Computed values

1. Ba3SiTe4Br2 (Cmc21): r2SCAN modulus of rigidity 9 GPa, Young's modulus (Y) 24 GPa
2. BiSr₄O₃ (R3̄m, #166): r2SCAN+rVV10 modulus of rigidity 38 GPa, Young's modulus (Y) 97 GPa
3. RuSr₄Si (P4/nmm, #129): PBEsol modulus of rigidity 15 GPa, Young's modulus (Y) 36 GPa
4. NiBe2 (Fd-3m): r2SCAN modulus of rigidity 120 GPa, Young's modulus (Y) 291 GPa